Simulation summary

Q: What does DFT-LDA give for the (001) surface of Sc2AlAs3 in Immm (17.2 Å film)?
A: The density of states N(E) averaged over approximately E_F ± 0.2 eV is 0.183 states/eV per atom.

Task: estimate the DFT (PBE) result for LiBiTi₂O₆ in R3, rhombohedral (remark: doubtful: it includes the strain energy of another functional's geometry).
Answer: E_form -2.4 eV/atom